a mean-field microkinetic model on optB88-vdW//rev-vdW-DF2 (worse than guessing on published processes) run on thermal ALD of CoSi2 on Si-terminated CoSi2(111) from CoCp(CO)2, then SiH2Cl2, doses: 10 Pa for 2 s then 100 Pa for 10 s, with 5 s purges (remark: this model missed its lab check; growth from the precursor alone may be false; the model has no sink for the precursor's carbon, so any that stays limits growth; some by-products' volatility is assumed; no growth of CoSi2, with solid C favoured; that may be false, as this functional puts deposition too far uphill; not yet steady) finished: net Co growth per cycle at 100 °C = 0.00 atoms/nm², net Si growth per cycle at 100 °C = 0.0059 atoms/nm², net Co growth per cycle at 200 °C = 0.015 atoms/nm², net Si growth per cycle at 200 °C = 0.017 atoms/nm², net Co growth per cycle at 300 °C = 0.021 atoms/nm², net Si growth per cycle at 300 °C = 0.042 atoms/nm²